Task: estimate the r2SCAN meta-GGA result for AgIrMg2 in Fm-3m, no. 225.
Answer: bulk modulus 110 GPa

Q: What does r²SCAN+rVV10 give for AuK2AsS4 in P21/m, no. 11?
A: The formation energy is -0.75 eV per atom.

Q: What does DD-r²SCANH with spin-orbit coupling give for spinel magnesium gallate in Fd-3m, no. 227?
A: The excess of the least direct gap over the band gap by DD-r2SCANH is 0.00 eV.

Q: What does r2SCAN meta-GGA give for BeNi2Si in Fm-3m, no. 225?
A: The density is 6.55 g/cm³, the energy above competing phases is -26 meV/atom, the cohesive energy is 4.96 eV/atom and the states at Fermi level is 0.39 per eV per atom.

Task: estimate the r2SCAN meta-GGA result for GeNb3O3Br8F in P1.
Answer: calculated band gap 0.97 eV

Task: estimate the r2SCAN meta-GGA result for Ir2MnSe4 in P2/m, no. 10.
Answer: volume 18.9 Å³ per atom

Q: What does an optimally tuned hybrid (PBE-based, from HSE06's permittivity, with a spin-orbit correction) give for Ca2InGa2GeSi2O12F in P21/m (permittivity: HSE06)?
A: The calculated excess of the least direct gap over the band gap, by the optimally tuned hybrid is 0.05 eV.

Task: estimate the SCAN result for RuNaO2 in Fd-3m, no. 227.
Answer: net magnetic moment 0.25 μB per atom

Q: What does HSE06 hybrid DFT give for Be2SiS4 in P21, no. 4?
A: The calculated least direct gap is 3.73 eV.

Q: What does r²SCAN+U give for Ta7Cu6LuO22 in C2, no. 5?
A: The bulk modulus is 191 GPa.

Q: What does the Boltzmann equation for a metal (r²SCAN, scaled by Ziman's formula, with PBEsol's spin-orbit correction) give for WC-type osmium monoboride (spin-orbit: if heavy)?
A: The phonon-limited resistivity at 77 K by Ziman's formula in r2SCAN, with any correction for spin-orbit coupling is 0.82 μΩ cm.

Task: estimate the G0W0@r²SCAN result for Cu6Zn6Al in Fmm2.
Answer: inelastic mean free path of electrons at 5 eV by G0W0 2.7 nm

Q: What does r2SCAN meta-GGA give for Hf2B2C in R-3m, no. 166?
A: The shear modulus is 222 GPa and the Young's modulus is 513 GPa.

Q: What does r2SCAN meta-GGA give for barium oxide (BaO) in P4/nmm, no. 129?
A: The formation energy is -2.65 eV per atom.
In the lab, BaO (Fm-3m) shows a formation enthalpy of -133.4 kcal/mol (heat of oxidation per mole of metal).

Task: estimate the r²SCANh result for GaVO4 in C2/m.
Answer: formation energy -2.32 eV per atom

Q: What does r²SCAN+U give for CoGa(BO3)2 in R-3?
A: The shear modulus is 136 GPa and the Young's modulus is 339 GPa.

Task: estimate the r²SCAN+rVV10 result for ordered CdSn0.25Ge0.5Si0.25As2 in P2, no. 3.
Answer: density 5.49 g/cm³, energy above competing phases 4 meV/atom and cohesive energy 3.04 eV/atom

Task: estimate the HSE06 hybrid DFT result for Ca2O2F2 in P-1, no. 2.
Answer: calculated least direct gap 5.80 eV

Q: What does r2SCAN meta-GGA give for Pa2AgTlN4 in P-3m1, no. 164?
A: The bulk modulus is 117 GPa.

Q: What does r2SCAN meta-GGA give for CdCaO2 in R-3m, no. 166?
A: The formation energy is -2.25 eV per atom.

Task: estimate the Boltzmann equation in PET-MAD, on a structure that the potential relaxed and DFT didn't result for BaNa2I4 in Pnma, no. 62 (temperature: 300).
Answer: mean width of the phonons, as a share of their frequency, at 300 K by the Boltzmann equation in a learned potential 8.70 %

Task: estimate the Meep, on r²SCAN+rVV10 with the gap of HSE06 result for Hg2Mg2Te3I2 in I-4m2, no. 119.
Answer: wire-grid extinction ratio at 193 nm 30.6 dB and wire-grid transmittance at 193 nm 27 %

Task: estimate the r2SCAN meta-GGA result for ordered Ge0.5Si0.5P in R3m, no. 160.
Answer: bulk modulus 31 GPa

Task: estimate the Boltzmann equation in PET-MAD, on a structure that the potential relaxed and DFT didn't result for GaBaCs3Te4 in P-43n, no. 218 (temperature: 300).
Answer: mean lattice thermal conductivity at 300 K by the Boltzmann equation in a learned potential 0.47 W/(m K), lattice thermal conductivity in its best direction at 300 K by the Boltzmann equation in a learned potential 0.47 W/(m K), lattice thermal conductivity in its worst direction at 300 K by the Boltzmann equation in a learned potential 0.47 W/(m K), ratio of the best direction's lattice thermal conductivity to the worst's at 300 K by the Boltzmann equation in a learned potential 1.00, mean lattice thermal conductivity with one isotope of each element at 300 K by the Boltzmann equation in a learned potential 0.47 W/(m K) and mean width of the phonons, as a share of their frequency, at 300 K by the Boltzmann equation in a learned potential 3.56 %